Task: estimate the DFT-HSE06 result for CuPt3CaSr (R3m, No. 160).
Answer: D(E) averaged from about 0.4 eV below to about 0.4 eV above E_F 0.377 states/eV per atom and formation energy referenced to the R-3m phases of Ca2Pt3Cu and Sr2Pt3Cu 8.610 meV atom⁻¹

Q: What does DFT-r2SCAN give for W2Ca3As6 (I4/mmm, No. 139)?
A: The D(E) averaged from about 0.4 eV below to about 0.4 eV above E_F is 0.538 states/eV per atom.

Task: estimate the AM05 result for Sn2Ag2Sr3P4 (P-3m1, No. 164).
Answer: D(E) averaged from about 0.4 eV below to about 0.4 eV above E_F 0.316 states/eV per atom

Q: What does DFT-r2SCAN give for Sc5YC4 (C2/m, No. 12)?
A: The D(E) averaged from about 0.4 eV below to about 0.4 eV above E_F is 0.378 states/eV per atom, the ω_max(Γ) of the simulation cell is 630.5 cm⁻¹ and the formation energy referenced to the P-3m1 phases of Y3C2 and Sc3C2 is 32.95 meV atom⁻¹.

Task: estimate the r²SCAN+SOC result for TaNbW10 (P-1).
Answer: D(E) averaged from about 0.4 eV below to about 0.4 eV above E_F 0.350 states/eV per atom

Task: estimate the DFT-PBEsol result for Cd5ZnSe6 (C2, No. 5).
Answer: D(E) averaged from about 0.4 eV below to about 0.4 eV above E_F 0.044 states/eV per atom and formation energy referenced to the P6222 phases of ZnSe and CdSe 5.744 meV atom⁻¹

Task: estimate the r²SCAN-L result for NiRu2W (P4/mmm, No. 123).
Answer: D(E) averaged from about 0.4 eV below to about 0.4 eV above E_F 0.711 states/eV per atom

Q: What does DFT-r2SCAN give for Bi3Sn2Zn2As (C2, No. 5)?
A: The D(E) averaged from about 0.4 eV below to about 0.4 eV above E_F is 0.078 states/eV per atom, the polycrystalline shear modulus in the Voigt-Reuss-Hill approximation is 21.88 GPa, the VRH Young's modulus is 56.33 GPa, the ω_max(Γ) of the simulation cell is 224.0 cm⁻¹, the Poisson's ratio (Voigt–Reuss–Hill average) is 0.287 and the longitudinal acoustic velocity (polycrystalline average) is 3.253 km/s.